DFT results

r²SCAN predicts that Sr2NbO4 (I4/mmm) has a formation energy per atom of -3.05 eV/atom. r2SCAN+rVV10 gives K2MnS2 (Ibam, orthorhombic) a modulus of rigidity of 12 GPa and a Young modulus of 32 GPa. the study of a defect (r2SCAN, against HSE06's band edges) gives Se vacancy in AgMgGaSe3 (Cm) a defect formation energy at mid-gap under the most favorable growth conditions of 1.38 eV. r2SCAN with the gap of HSE06, with independent particles predicts that KGaTe2 (I-42d) has a n_max at 1550 nm of 2.59. r2SCAN+rVV10 predicts that yttrium tantalate (I41/amd, tetragonal) has a highest AO figure of merit for longitudinal acoustic waves of 1.74 10⁻¹⁵ s³/kg, a highest value of the Brillouin figure n⁷p²/(ρv) of 94.0 10⁻⁹ m² s/kg, a pressure coefficient of the mean refractive index of 2.21 10⁻³ per GPa and a largest stress-optical coefficient of 14.92 per TPa. r²SCAN predicts that Rh2SnSb (Pmc21, orthorhombic) has a formation energy per atom of -0.55 eV/atom. r²SCAN predicts that ThCo2Ni3 (Cmmm) has a largest atom-resolved magnetic moment of 1.68 μ_B, a saturation magnetization of 0.48 T, an absolute value of the spin polarization at EF of 59 % and a ferromagnetic stabilization energy relative to the lowest competing magnetic order of 19 meV per magnetic atom. r²SCAN gives a (001) slab of Zr2MoIn (P4/mmm, tetragonal) a surface energy σ of 1.47 J m-2.